formula & system & method & remark & result \\
\hline
Si dangling bond back-bonded to two N and one O near the Si4O5N2/Si(001) interface & 4.1 Å into the amorphous Si4O5N2 from interface 1, total charge 0, reaction: Si-H + HF → Si-F + H2 & r²SCAN & one path at one site in one model; an end point may not be fully relaxed; more than one step, with one saddle converged; not checked against measurements & saddle-point energy measured from the neutral passivated site and a gas-phase HF molecule at infinite separation 0.67 eV \\
a Si dangling bond (backed by two N and one O) near the interface of Si2N2O on Si(001) & 3.4 Å into the amorphous Si2N2O from interface 2, total charge 0, reaction: Si-H + HF → Si-F + H2 & HSE & one path at one site in one model; not checked against measurements & saddle-point energy measured from the neutral passivated site and a gas-phase HF molecule at infinite separation 1.83 eV; product-state energy referenced to the isolated neutral passivated defect and gaseous HF -0.41 eV; reaction energy for infinitely separated reactants and products -0.73 eV \\
As DB with one Al, one Ga and one In back bond near the Al2O3/As-terminated In0.5Ga0.5As(001) interface & 1.0 Å into the In0.5Ga0.5As from interface 2, the lower As-terminated (001) face of In0.5Ga0.5As against Al2O3, total charge 0, reaction: As-H + HF → As-F + H2 & HSE & one path at one site in one model; an end point may not be fully relaxed; more than one step, with one saddle converged; not checked against measurements & saddle-point energy measured from the neutral passivated site and a gas-phase HF molecule at infinite separation 1.17 eV \\
Si dangling bond back-bonded to two Si and one O near the interface of the HfO2/SiO2/Si(001) stack & 0.5 Å into the Si from interface 4, the lower (001) face of Si against SiO2, total charge 0, reaction: among the atoms of Si-H + HF, a step that breaks Si-H, O-H and Hf-F and forms Si-F, Hf-H and H-H & HSE & one path at one site in one model; a more direct path may be much lower; not checked against measurements & saddle-point energy measured from the neutral passivated site and a gas-phase HF molecule at infinite separation 1.28 eV \\